DFT results

crystal, case, functional, remark, "log10 θ_mol,eq (fractional, non-reactive) at 250 °C"
amorphous SiO2 with 4.1 OH/nm², "HfCl4 adsorbed on a full inhibitor layer of trimethoxy(phenyl)silane (bound by SiPh(OMe)3 + H* → SiC8H11O2* + CH4O; 2.1 per nm²), less one molecule per cell,, 1.45 nm² periodic slab, gas held at 10 Pa", transition-state theory on r2SCAN+rVV10, not checked against measurements; one patch of a glass that a learned potential made; the reference layer relaxed to a lower form; the slab has a lower form; with estimated vibrations, -0.7
"Si(100)-2×1:H, with a single H on every dimer atom", "(2,4-dimethylpentadienyl)(ethylcyclopentadienyl)ruthenium adsorbed, 1.18 nm² periodic slab, gas held at 10 Pa", transition-state theory on HSE06-D3(BJ)//r2SCAN+rVV10, not checked against measurements; crowded by its periodic images, -7.1
a-Si3N4 with 4.3 NH2/nm² and 4.3 NH/nm², "H2O adsorbed on a full inhibitor layer of hexafluoroacetylacetone (enol) (bound by Hhfac + NH2* → C5HO2F6* + NH3; 1.7 per nm²), 1.16 nm² periodic slab, gas held at 10 Pa", transition-state theory on optB88-vdW//r2SCAN+rVV10, r2SCAN+rVV10 missed its lab check on layers' densities and losses; one patch of a glass that a learned potential made; the slab has a lower form, -8.2
bare Ru(0001), "bis(ethylcyclopentadienyl)ruthenium adsorbed on a full inhibitor layer of butylamine (bound by BuNH2 → C4H10N* + ½ H2; 2.5 per nm²), 1.57 nm² cell, gas at 10 Pa", transition-state theory on optB88-vdW//r2SCAN+rVV10, not checked against measurements; with estimated vibrations, -5.2
pristine (100) surface of TiN, "bis(tert-butylimido)bis(dimethylamido)molybdenum adsorbed on a full inhibitor layer of trimethoxy(propyl)silane (bound by Si(nPr)(OMe)3 → SiC5H13O2* + CH3O*; 1.7 per nm²), less one molecule per cell,, 1.78 nm² periodic slab, gas held at 10 Pa", transition-state theory on rev-vdW-DF2//r2SCAN+rVV10, not checked against measurements; with estimated vibrations, -16.3
amorphous Al2O3 with 7.2 OH/nm², "WCl5 adsorbed, 1.11 nm² periodic slab, gas held at 10 Pa", transition-state theory on optB88-vdW//r2SCAN+rVV10, not checked against measurements; includes a surface proton's move; one patch of a glass that a learned potential made; the adsorbed molecule has a nearly broken bond; the slab has a lower form, 0.0
"Cu (111), bare", "tricarbonyl(2,3-dimethylbutadiene)ruthenium adsorbed on a full inhibitor layer of ethanol (bound by EtOH → C2H5O* + ½ H2; 4.7 per nm²), 1.48 nm² periodic slab, gas held at 10 Pa", transition-state theory on rev-vdW-DF2//r2SCAN+rVV10, not checked against measurements; with estimated vibrations, -11.6
amorphous HfO2 with 6.7 OH/nm², "tetrakis(dimethylamido)hafnium adsorbed on a full inhibitor layer of butanethiol (bound by BuSH + OH* → C4H9S* + H2O; 3.3 per nm²), 1.19 nm² periodic slab, gas held at 10 Pa", transition-state theory on optB88-vdW//r2SCAN+rVV10, not checked against measurements; one patch of a glass that a learned potential made; with estimated vibrations, -5.2